DFT-r2SCAN run on Sr2CaSn5 intermetallic (Cmcm) finished: shear modulus G = 20 GPa, Young's modulus = 52 GPa
r2SCAN+U run on barium nickel scandium oxide BaNi2Sc8O15 (Cmc21) finished: shear modulus G = 77 GPa, Young's modulus = 198 GPa
r2SCAN+rVV10 run on calcium tin oxide CaSn2O3 (Pnma) finished: shear modulus G = 19 GPa, Young's modulus = 48 GPa
r2SCAN+rVV10 run on Gd4O4Se3 (Amm2) finished: shear modulus G = 33 GPa, Young's modulus = 89 GPa
DFT-r2SCAN run on scandium tin nitride Sc9Sn3N2 (P-3m1) finished: shear modulus G = 57 GPa, Young's modulus = 142 GPa
DFT-r2SCAN run on Sc2Cu5Al5 intermetallic (Pmmm) finished: shear modulus G = 80 GPa, Young's modulus = 196 GPa
r2SCAN+D4 run on bismuth selenide Bi8Se3 (R-3m) finished: shear modulus G = 18 GPa, Young's modulus = 46 GPa
DFT-r2SCAN run on zirconium tantalum carbide Zr2Ta2C3 (C2/m) finished: shear modulus G = 136 GPa, Young's modulus = 341 GPa
r2SCAN+rVV10 run on potassium tin sulfide K2Sn2S3 (I213) finished: shear modulus G = 4 GPa, Young's modulus = 11 GPa
r2SCAN+rVV10 run on D022 NbAl3 finished: shear modulus G = 116 GPa, Young's modulus = 273 GPa
DFT-r2SCAN run on scandium tin nitride Sc7Sn3N2 (I4/mmm) finished: shear modulus G = 56 GPa, Young's modulus = 141 GPa
DFT-r2SCAN run on orthorhombic BaSi2 finished: shear modulus G = 21 GPa, Young's modulus = 51 GPa